Q: What does DFT (PBE) give for WNbSi4 in Amm2?
A: The density is 7.446 g/cm³, the mean distance to the nearest neighbour is 2.628 Å, the lattice constant a is 4.133 Å, the lattice constant b is 3.291 Å, the lattice constant c is 12.76 Å and the mean distance from the Nb site to its 10 nearest neighbours is 2.704 Å.

Q: What does HSE06@PBE give for SnSi3O8 in P3m1?
A: The theoretical band gap is 5.23 eV.

Q: What does rSCAN give for AgHF2 in R-3m (at 8 gigapascals)?
A: The theoretical band gap is 2.01 eV.

Task: estimate the DFT (LDA) result for Ge.
Answer: density of states within about 0.2 eV of the Fermi level 0.019 states/eV per atom

Task: estimate the DFT (PBE) result for ZnMg3Ge2Si2N8 in P1.
Answer: mean electron mass 0.27 m_e

Task: estimate the GW (G₀W₀@PBEsol) result for AlBN2 in P3m1 (biaxial ε∥ = -2.4%, (0001) plane).
Answer: theoretical band gap 5.21 eV

Task: estimate the HSE06@PBE result for Al2CS in R3m (-0.5% strain applied along the [1-100] axis).
Answer: theoretical band gap 1.76 eV

Q: What does DFT (r2SCAN) give for SnZnAu2S4 in I-42m?
A: The volume is 22.6 Å³/atom.

Q: What does DFT (PBEsol) give for spinel Al2CdO4 (+1.6% strain applied along the [001] axis)?
A: The density is 5.159 g/cm³, the mean distance to the nearest neighbour is 1.964 Å, the shortest distance from O to its first shell of neighbours is 1.939 Å, the longest distance from O to its first shell of neighbours is 2.114 Å and the mean transverse strain is -0.634 %.

Task: estimate the DFT (PBE) result for a nanosheet of ReSSe.
Answer: density of states within about 0.2 eV of the Fermi level 0.775 states/eV per atom and mean in-plane Young's modulus of the sheet 79.13 N/m

Q: What does DFT (PBE) give for AlSc3N4 in C2/m (at 6 gigapascals)?
A: The theoretical smallest direct gap is 1.318 eV.

Task: estimate the SCAN result for Bi2Sn2Te5 in R3m (remark: doubtful: the gap is so narrow that the bands may be crossed or inverted).
Answer: theoretical smallest direct gap 0.101 eV